Simulation summary

rVV10 predicts that C₅H₁₃N₃O₃ [P-1] ((001) biaxial strain, ε = -1%) (remark: doubtful: the cell isn't fully relaxed) has a calculated electronic band gap of 3.49 eV.